Simulation summary

r2SCAN+D3(BJ) gives a two-dimensional (2D) nanosheet of monoclinic HfZrS3Te [#8] (3-layer slab) a cleavage energy of 0.3 J/m².